compound  space group  theory  result
lithium manganese(III) oxide  #1  r2SCAN meta-GGA  E(lowest collinear) − E(noncollinear) 0.0 meV per magnetic atom; energy gain of noncollinear order at fixed geometry 0.0 meV per magnetic atom; stabilisation energy of non-coplanar magnetic order with respect to the lowest-energy planar or collinear order 0.0 meV per magnetic atom; energy gain of the lowest magnetic state found (collinear or noncollinear) over the trial's own order 0.0 meV per magnetic atom; net magnetization per magnetic atom after relaxation of the spin directions 0.80 μ_B; magnetisation μ₀M with spins free to rotate 0.26 T
Mn2Ge  #194  DFT-LDA  E(lowest collinear) − E(noncollinear) 7.2 meV per magnetic atom; energy gain of noncollinear order at fixed geometry 7.0 meV per magnetic atom; energy gain of the lowest magnetic state found (collinear or noncollinear) over the trial's own order 13.4 meV per magnetic atom; angle between the nearest non-collinear spins 112 °; net magnetization per magnetic atom after relaxation of the spin directions 1.35 μ_B; magnetisation μ₀M with spins free to rotate 0.73 T
CuK2IO6  #146  r2SCAN meta-GGA  E(lowest collinear) − E(noncollinear) 0.6 meV per magnetic atom; energy gain of noncollinear order at fixed geometry 0.5 meV per magnetic atom; stabilisation energy of non-coplanar magnetic order with respect to the lowest-energy planar or collinear order 0.0 meV per magnetic atom; energy gain of the lowest magnetic state found (collinear or noncollinear) over the trial's own order 1.0 meV per magnetic atom; angle between the nearest non-collinear spins 120 °; net magnetization per magnetic atom after relaxation of the spin directions 0.00 μ_B
inverse spinel copper ferrite  #74  r2SCAN meta-GGA  E(lowest collinear) − E(noncollinear) 0.0 meV per magnetic atom; energy gain of noncollinear order at fixed geometry 0.0 meV per magnetic atom; stabilisation energy of non-coplanar magnetic order with respect to the lowest-energy planar or collinear order 0.0 meV per magnetic atom; energy gain of the lowest magnetic state found (collinear or noncollinear) over the trial's own order 0.0 meV per magnetic atom; net magnetization per magnetic atom after relaxation of the spin directions 0.33 μ_B; magnetisation μ₀M with spins free to rotate 0.16 T
Mn6P2Se3  #160  r2SCAN+rVV10  E(lowest collinear) − E(noncollinear) 0.0 meV per magnetic atom; energy gain of noncollinear order at fixed geometry 0.0 meV per magnetic atom; stabilisation energy of non-coplanar magnetic order with respect to the lowest-energy planar or collinear order 0.0 meV per magnetic atom; energy gain of the lowest magnetic state found (collinear or noncollinear) over the trial's own order 0.0 meV per magnetic atom; net magnetization per magnetic atom after relaxation of the spin directions 0.00 μ_B; magnetisation μ₀M with spins free to rotate 0.00 T
Li2MnSiO4  Pc  r2SCAN+U  E(lowest collinear) − E(noncollinear) 0.0 meV per magnetic atom; energy gain of noncollinear order at fixed geometry 0.0 meV per magnetic atom; stabilisation energy of non-coplanar magnetic order with respect to the lowest-energy planar or collinear order 0.0 meV per magnetic atom; energy gain of the lowest magnetic state found (collinear or noncollinear) over the trial's own order 0.0 meV per magnetic atom; net magnetization per magnetic atom after relaxation of the spin directions 0.00 μ_B; magnetisation μ₀M with spins free to rotate 0.00 T
TcCr2Li4O7  #1  r2SCAN+rVV10  E(lowest collinear) − E(noncollinear) 0.0 meV per magnetic atom; energy gain of noncollinear order at fixed geometry 0.0 meV per magnetic atom; stabilisation energy of non-coplanar magnetic order with respect to the lowest-energy planar or collinear order 0.0 meV per magnetic atom; energy gain of the lowest magnetic state found (collinear or noncollinear) over the trial's own order 0.0 meV per magnetic atom; net magnetization per magnetic atom after relaxation of the spin directions 1.00 μ_B; magnetisation μ₀M with spins free to rotate 0.29 T